Calculations on rhombohedral K$_{3}$Na$_{3}$CdCl$_{8}$ (space group R$\bar{3}$m) with DFT-HSE06 yield a theoretical E$_{g}$ (direct) of 5.59 eV and a theoretical electronic band gap E$_{g}$ with SOC included of 5.57 eV.